DFT results

We ran PET-OMat-S (machine-learned potential) on Hf$_2$Mn$_3$Co (R$\bar{3}$m) and found that its VRH shear modulus G is 51.79 GPa, its polycrystalline Young's modulus (Hill) is 140.9 GPa, its elastic constant C$_{11}$ is 211.8 GPa, its elastic constant C$_{12}$ is 133.2 GPa, its elastic constant C$_{13}$ is 139.5 GPa and its elastic constant C$_{33}$ is 276.2 GPa. We ran PET-MAD-S 1.6 (machine-learned potential) on ZrTiSn$_2$Se$_2$ (P4mm) and found that its VRH shear modulus G is 43.31 GPa, its polycrystalline Young's modulus (Hill) is 113.4 GPa, its elastic constant C$_{11}$ is 157.5 GPa, its elastic constant C$_{12}$ is 98.59 GPa, its elastic constant C$_{13}$ is 46.07 GPa and its elastic constant C$_{33}$ is 195.4 GPa. When HfCuSn (P$\bar{6}$2m) is calculated with PET-OMat-S (machine-learned potential), the VRH shear modulus G is 49.45 GPa, the polycrystalline Young's modulus (Hill) is 129.1 GPa, the energy difference ΔE with respect to the P63mc phase is 47.42 meV/atom, the Poisson's ratio (Voigt–Reuss–Hill average) is 0.305, the longitudinal wave speed c$_L$ in a polycrystal is 4.067 km s⁻¹ and the aggregate shear-wave velocity V$_S$ is 2.154 km s⁻¹. We ran PET-OMAD-S (machine-learned potential) on WRu$_5$Al$_4$ (P4/mmm) and found that its VRH shear modulus G is 104.7 GPa, its polycrystalline Young's modulus (Hill) is 271.2 GPa, its elastic constant C$_{11}$ is 317.0 GPa, its elastic constant C$_{12}$ is 163.9 GPa, its elastic constant C$_{13}$ is 175.0 GPa and its elastic constant C$_{33}$ is 327.3 GPa. When LuZr$_4$TiGe$_4$ (P4/m) is calculated with SevenNet-l3i5 (machine-learned potential), the VRH shear modulus G is 47.15 GPa, the polycrystalline Young's modulus (Hill) is 125.3 GPa, the elastic constant C$_{11}$ is 184.2 GPa, the elastic constant C$_{12}$ is 91.56 GPa, the elastic constant C$_{13}$ is 95.05 GPa and the elastic constant C$_{33}$ is 165.8 GPa. We ran MACE-MPA-0 (machine-learned potential) on SmMgPO (R$\bar{3}$m) and found that its VRH shear modulus G is 52.43 GPa, its polycrystalline Young's modulus (Hill) is 133.1 GPa, its elastic constant C$_{11}$ is 148.3 GPa, its elastic constant C$_{12}$ is 66.22 GPa, its elastic constant C$_{13}$ is 61.07 GPa and its elastic constant C$_{33}$ is 195.0 GPa. When Cd$_2$BO$_3$F (R$\bar{3}$c) is calculated with DFT (PBEsol), the VRH shear modulus G is 8.78 GPa, the polycrystalline Young's modulus (Hill) is 25.23 GPa, the elastic constant C$_{11}$ is 116.4 GPa, the elastic constant C$_{12}$ is 68.28 GPa and the elastic constant C$_{13}$ is 55.89 GPa. We ran SevenNet-l3i5 (machine-learned potential) on Ta$_2$IrO$_6$ (P$\bar{3}$m1) (keeping the Ru$_2$IrO$_6$ lattice) and found that its VRH shear modulus G is 74.79 GPa, its polycrystalline Young's modulus (Hill) is 209.6 GPa, its elastic constant C$_{11}$ is 466.6 GPa, its elastic constant C$_{12}$ is 295.9 GPa, its elastic constant C$_{13}$ is 327.8 GPa and its elastic constant C$_{33}$ is 368.3 GPa. When Sn$_2$InTe$_4$ (P2/m) is calculated with MACE-MPA-0 (machine-learned potential), the VRH shear modulus G is 12.12 GPa, the polycrystalline Young's modulus (Hill) is 30.83 GPa, the Poisson's ratio (Voigt–Reuss–Hill average) is 0.272, the longitudinal wave speed c$_L$ in a polycrystal is 2.526 km s⁻¹, the aggregate shear-wave velocity V$_S$ is 1.414 km s⁻¹ and the elastic Debye temperature θ$_D$ is 145.0 K. We ran LDA+SOC on Cs2AgAuSe2 (P-6m2) (remark: doubtful: differences from other cells or methods may come from unequal k-meshes, smearings or other settings) and found that its VRH shear modulus G is 17.74 GPa, its polycrystalline Young's modulus (Hill) is 46.41 GPa, its elastic constant C$_{11}$ is 85.64 GPa and its elastic constant C$_{12}$ is 52.70 GPa. When AuCuSe (Cmcm) is calculated with MACE-MPA-0 (machine-learned potential), the VRH shear modulus G is 16.48 GPa, the polycrystalline Young's modulus (Hill) is 44.28 GPa, the Poisson's ratio (Voigt–Reuss–Hill average) is 0.344, the longitudinal wave speed c$_L$ in a polycrystal is 2.782 km s⁻¹, the aggregate shear-wave velocity V$_S$ is 1.357 km s⁻¹ and the elastic Debye temperature θ$_D$ is 164.5 K. We ran MACE-MPA-0 (machine-learned potential) on Pt$_2$NiAgCu$_8$ (P2/m) and found that its VRH shear modulus G is 48.97 GPa, its polycrystalline Young's modulus (Hill) is 132.2 GPa, its Poisson's ratio (Voigt–Reuss–Hill average) is 0.350, its longitudinal wave speed c$_L$ in a polycrystal is 4.343 km s⁻¹, its aggregate shear-wave velocity V$_S$ is 2.087 km s⁻¹ and its elastic Debye temperature θ$_D$ is 296.2 K. We ran MACE-MPA-0 (machine-learned potential) on WRu8 (I4/mmm) and found that its VRH shear modulus G is 186.2 GPa, its polycrystalline Young's modulus (Hill) is 470.2 GPa, its elastic constant C$_{11}$ is 603.7 GPa, its elastic constant C$_{12}$ is 149.5 GPa, its elastic constant C$_{13}$ is 238.9 GPa and its elastic constant C$_{33}$ is 506.1 GPa. We ran DFT (PBEsol) on CuScSeTe (R3m) and found that its VRH shear modulus G is 5.36 GPa, its polycrystalline Young's modulus (Hill) is 15.59 GPa, its elastic constant C$_{11}$ is 83.67 GPa, its elastic constant C$_{12}$ is 57.39 GPa, its elastic constant C$_{13}$ is 46.45 GPa and its elastic constant C$_{33}$ is 59.37 GPa. We ran SevenNet-0 (machine-learned potential) on hafnium zirconate (HfZrO$_4$) (Cmmm) and found that its VRH shear modulus G is 86.34 GPa, its polycrystalline Young's modulus (Hill) is 224.8 GPa, its Poisson's ratio (Voigt–Reuss–Hill average) is 0.302, its longitudinal wave speed c$_L$ in a polycrystal is 6.553 km s⁻¹, its aggregate shear-wave velocity V$_S$ is 3.490 km s⁻¹ and its elastic Debye temperature θ$_D$ is 493.4 K. When TiIr$_2$ (I4$_1$/amd) is calculated with SevenNet-l3i5 (machine-learned potential), the VRH shear modulus G is 86.62 GPa, the polycrystalline Young's modulus (Hill) is 233.7 GPa, the elastic constant C$_{11}$ is 356.4 GPa, the elastic constant C$_{12}$ is 224.8 GPa, the elastic constant C$_{13}$ is 215.9 GPa and the elastic constant C$_{33}$ is 304.1 GPa. When AlBP$_2$ (R3m) (keeping the AlBAs$_2$ lattice) is calculated with DFT (PBEsol), the VRH shear modulus G is 57.39 GPa, the polycrystalline Young's modulus (Hill) is 130.4 GPa, the elastic constant C$_{11}$ is 129.9 GPa, the elastic constant C$_{12}$ is 21.24 GPa and the elastic constant C$_{13}$ is 14.93 GPa. When Ca$_2$Pt$_2$Hg (Immm) is calculated with PET-OMat-S (machine-learned potential), the VRH shear modulus G is 25.29 GPa, the polycrystalline Young's modulus (Hill) is 68.19 GPa, the Poisson's ratio (Voigt–Reuss–Hill average) is 0.348, the longitudinal wave speed c$_L$ in a polycrystal is 3.339 km s⁻¹, the aggregate shear-wave velocity V$_S$ is 1.613 km s⁻¹ and the elastic Debye temperature θ$_D$ is 190.0 K. When KHgCl$_3$ (Pm$\bar{3}$m) is calculated with HSE06 hybrid DFT, the VRH shear modulus G is 10.34 GPa, the polycrystalline Young's modulus (Hill) is 28.07 GPa, the elastic constant C$_{11}$ is 53.07 GPa, the elastic constant C$_{12}$ is 22.47 GPa, the elastic constant C$_{44}$ is 7.92 GPa and the Poisson's ratio (Voigt–Reuss–Hill average) is 0.357. When HfZrMoN$_2$ (Cm) is calculated with MACE-MPA-0 (machine-learned potential), the VRH shear modulus G is 104.2 GPa, the polycrystalline Young's modulus (Hill) is 271.9 GPa, the Poisson's ratio (Voigt–Reuss–Hill average) is 0.305, the longitudinal wave speed c$_L$ in a polycrystal is 6.124 km s⁻¹, the aggregate shear-wave velocity V$_S$ is 3.242 km s⁻¹ and the elastic Debye temperature θ$_D$ is 456.6 K. When K$_2$AgCoCl$_6$ (P$\bar{3}$m1) is calculated with PET-OMat-S (machine-learned potential), the VRH shear modulus G is 4.30 GPa, the polycrystalline Young's modulus (Hill) is 11.48 GPa, the elastic constant C$_{11}$ is 21.54 GPa, the elastic constant C$_{12}$ is 8.41 GPa, the elastic constant C$_{13}$ is 3.10 GPa and the elastic constant C$_{33}$ is 32.46 GPa. When Cs$_4$MgCdSn$_2$ (C2/m) is calculated with PET-MAD-S 1.6+D3(BJ) (machine-learned potential), the VRH shear modulus G is 5.01 GPa, the polycrystalline Young's modulus (Hill) is 13.00 GPa, the Poisson's ratio (Voigt–Reuss–Hill average) is 0.298, the longitudinal wave speed c$_L$ in a polycrystal is 2.060 km s⁻¹, the aggregate shear-wave velocity V$_S$ is 1.105 km s⁻¹ and the elastic Debye temperature θ$_D$ is 102.6 K. We ran DFT (PBEsol) on NaBaCdSb (P$\bar{4}$3m) and found that its VRH shear modulus G is 6.76 GPa, its polycrystalline Young's modulus (Hill) is 18.55 GPa, its highest Γ-point phonon frequency of the simulation cell is 140.8 1/cm, its ΔE relative to the F$\bar{4}$3m configuration is 94.10 meV/atom, its Poisson's ratio (Voigt–Reuss–Hill average) is 0.372 and its longitudinal wave speed c$_L$ in a polycrystal is 2.533 km s⁻¹. We ran rVV10 on C10H4F2O2S (Pnma) and found that its VRH shear modulus G is 5.61 GPa, its polycrystalline Young's modulus (Hill) is 14.97 GPa and its Poisson's ratio (Voigt–Reuss–Hill average) is 0.334.